First-principles data

uncovered β-Ga2O3(010), reaction Hf(NMe2)4 → Hf(NMe2)3* + NMe2* (dissociative adsorption), 1.37 nm² cell / r²SCAN+rVV10 / ZPE contribution to the adsorption energy of the precursor state before reaction 0.09 eV / change in zero-point energy from the separated reactants to the product 0.08 eV
clean (100) surface of tungsten, one impact of a neutral 25 eV He atom, incident along the normal, on a line that passes 1.27 Å from W at the top and 1.01 Å from W 1.5 Å below the top, slab at 0 K, depths below the host's highest atom, negative above it / r²SCAN molecular dynamics (remark: one trajectory, not a mean) / kinetic energy of the projectile at t = 0.4 fs 24.96 eV / kinetic energy of the projectile at t = 2.2 fs 24.84 eV / kinetic energy of the projectile at t = 4.1 fs 24.55 eV / kinetic energy of the projectile at t = 6 fs 23.76 eV / kinetic energy of the projectile at t = 8 fs 20.71 eV / kinetic energy of the projectile at t = 10.1 fs 17.90 eV
4H-SiC (P6_3mc), pair made of a substitutional nitrogen impurity at the carbon site and a substitutional phosphorus impurity at the carbon site (N_C–P_C), 4H polytype, charge 0, Cs symmetry / HSE06 at r²SCAN's lattice / mean N–Si distance over 2 neighbors of the defect N atom in a 96-site cell with one k-point 1.830 Å
[TaO(OH)4(H2O)]⁻ + H2O2 = [Ta(O2)(OH)4(H2O)]⁻ + H2O (aqueous), ligand, in any protonation state: peroxide / PBE0-D3(BJ)/SMD//B3LYP-D4 with no outer waters (remark: not checked against measurements, and ωB97M-V/SMD's mean absolute error on binding constants is 8.1 log units) / common logarithm of the reaction equilibrium constant at 25 °C 5.3
2H-WSe2 (P6_3/mmc), pair made of a substitutional nitrogen impurity at the selenium site and a hydrogen interstitial defect (N_Se–H_i), 2H polytype, at the measured lattice, charge 0, atom: Se with 3 W at 2.52 to 2.54 Å, 3.2 Å from the defect / PBEsol ΔSCF on r²SCAN geometries (remark: such values missed their lab check, which had only other elements) / Se 3d core-electron binding energy shift (ΔCEBE) relative to the pristine lattice -0.04 eV
OH-terminated a-WO3 (4.1 OH/nm²) as a model for tungsten native oxide, inhibitor layer of butanethiol (bound by BuSH + OH* → C4H9S* + H2O), 1.46 nm² cell, 0.7 molecules per nm² / r²SCAN+rVV10 (remark: one patch of a glass that a learned potential made; this layer may not form) / average S-W bond length to the surface 2.39 Å / mean q_B of the largest adsorbed fragment of each molecule -0.29 e / change in surface dipole moment per simulation cell from the uninhibited surface (positive when its positive end faces outward) 0.15 e Å
reaction Mo((CH3)3CN)2Cl2(g) + 2 SiH(CH3)3(g) → Mo(s) + 2 SiCl(CH3)3(g) + 2 CH3C(CH2)CH3(g) + 2 H2(g) + N2(g) / ωB97M(2) with measured sublimation enthalpies (remark: the same calculation in ωB97M-V missed its lab check) / heat of reaction at 298 K (ΔH) -0.30 eV
defect complex of an oxygen vacancy and an added fluorine atom near the a-HfO2/a-In2O3 heterointerface, 5.4 Å into the amorphous HfO2 from interface 1 / HSE06 hybrid DFT (remark: one site in one model; not checked against measurements) / dissociation energy for release of a free F atom, defect charge q = +1 in both initial and final states 7.17 eV
α-cristobalite SiO2(101) with 4.9 F per nm², surface F atom (bonded to Si, and to Al of the adsorbate; 0.5 Å below the adsorbate-free surface's top heavy atom) beside intact adsorbed AlMe2Cl, coverage 0.61 per nm² / HSE06 ΔSCF on r²SCAN+rVV10 geometries (remark: its lab check passed, but had no case like this) / E_B(F 1s) (adsorbate-free surface E_vac = 0, calibrated to one experimental line) 694.13 eV
t-ZrO2 (P42/nmc), stress-free / HSE06 hybrid DFT / pseudocubic lattice parameter, shortest axis 5.074 Å / intermediate pseudo-cubic cell parameter 5.074 Å / longest pseudocubic lattice constant 5.201 Å
a-InGaO (In:Ga = 1:2), interstitial H (charge 0; as H on metal; nearest metals Ga at 2.0 Å, Ga at 2.7 Å, Ga at 2.8 Å, Ga at 3.0 Å and Ga at 3.1 Å) / LAK on r²SCAN geometries (remark: not checked against measurements; a learned potential made the glass; this form is never the stable one in HSE06) / standard deviation σ of the entire In, Ga and H hyperfine pattern in ESR 23.9 mT / standard deviation of the complete electron paramagnetic resonance line shape from hyperfine coupling to all indium, gallium and hydrogen nuclei but the single largest contributor 7.4 mT / spin participation ratio (as a fraction of a cell of about 180 atoms) 0.018
H-passivated In0.25Ga0.75N(0001), except at the reaction site, reaction Mg(C5H5)2(g) + NH2* → NH(MgC5H5)* + C5H6(g) (exchange with a surface group; the two bonds swap partners) at a surface Ga atom, H on three top atoms in four, a neighbouring Ga bears H, 1.11 nm² cell / r²SCAN+rVV10 (remark: one random arrangement of the alloy) / zero-point vibrational energy (ZPVE) correction to the reaction energy between separated reactants and separated products -0.04 eV
fluorinated monoclinic HfO2(-111), with 18.3 F per nm², one impact of a neutral 25 eV Ar atom, incident along the normal, aimed at a point 0.1 Å from the middle of the widest gap between the top atoms, on a line that passes 1.73 Å from F 1.0 Å above the top and 1.85 Å from F 0.3 Å above the top, slab at 0 K, at the moment of the greatest force on the projectile / r2SCAN meta-GGA (remark: not checked against measurements; one trajectory, not a mean) / potential energy U, with U = 0 for the slab at rest and the projectile infinitely far away 17.91 eV
oxygen vacancy near the interface of (0001)-oriented GaN with Al2O3, 1.1 Å into the amorphous Al2O3 from interface 1, the Ga face, (0001), of GaN against Al2O3, total charge 0, reaction: the O vacancy + H2 → 2 H on its cations / r²SCAN+rVV10 (remark: one path at one site in one model; not checked against measurements) / initial-state energy on the reaction path, measured from the bare neutral site and isolated H2 0.69 eV / transition-state energy relative to the isolated neutral site and gas-phase H2 1.10 eV / E_FS relative to neutral site + H2(g) -0.67 eV
O_i near the a-HfO2/a-InGaZn4O7 interface, 3.3 Å into the amorphous InGaZn4O7 from interface 1, bonded to 1 O + 2 Zn at charge 0, bonded to 1 Hf + 3 Zn at charge -2, Fermi level at the VBM of amorphous InGaZn4O7, against O2 molecules / r2SCAN meta-GGA (remark: one site in one model; not checked against measurements) / E^f (q = 0) 0.98 eV
the first transition state in the aqueous cleavage of the Si-N bond of Si(NH2)2(OH)-NHSiH3 (a cluster model of silicon nitride) by water, 3 further explicit waters, in pure water, associative path; at this point: Si-O forms / ωB97M-V/SMD//B3LYP-D4 / Wiberg bond index of the Si–N bond to the leaving group 0.74 / IAO atomic charge at the Si centre 1.74 e / charge of the departing N atom in the intrinsic atomic orbital basis -1.19 e / Si-O WBO (bond being formed) 0.19